Within DFT-r2SCAN, the (100) face of Y2Pt (Pnma, No. 62) (outermost layer a half layer of Y, subsurface Y and Pt) is found to have an electron work function of 2.8 eV.